First-principles data

(0001) surface of β-Si3N4 terminated by NH2 (6.0 nm⁻²) and NH (6.0 nm⁻²), etch step (*N)2(*NH)SiF + HF(g) → (*N)2SiF2···*NH2 (HF adding across the Si-N back bond (to *NH); biaxially strained by +4%), supercell cross-section 1.62 nm²
functional: transition-state theory on rev-vdW-DF2//r2SCAN+rVV10
remark: r2SCAN+rVV10 missed its lab check on barriers; a higher saddle may lie on the way
log10 of the rate constant in s⁻¹ for reaction from the adsorbed state at 25 °C: -9.5
log10 of the rate constant in s⁻¹ for reaction from the adsorbed state at 250 °C: -0.1
log10 of the rate constant in s⁻¹ for reaction from the adsorbed state at 600 °C: 4.9

amorphous SiO2 with 4.1 OH per nm², etch step (*O)3SiF + HF(g) + HF(g) → (*O)2SiF2 + *OH + HF(g) (HF breaking the Si-O back bond, with a second HF as the proton's relay), at a site where one Si atom starts bonded to F at 1.59, O at 1.60, O at 1.62, O at 1.63 Å, 1.45 nm² cell
functional: transition-state theory on ωB97M-V//r2SCAN+rVV10 with a CCSD(T) cluster correction
remark: r2SCAN+rVV10 missed its lab check on barriers; a higher saddle may lie on the way; one patch of a glass that a learned potential made; one site of one small amorphous model; the reference surface relaxed to a lower form; the surface is metastable, as it has a lower form
log10 of the rate constant (s⁻¹) from the adsorbed state at 25 °C: -8.2
log10 of the rate constant (s⁻¹) from the adsorbed state at 250 °C: 0.4
log10 of the rate constant (s⁻¹) from the adsorbed state at 600 °C: 4.9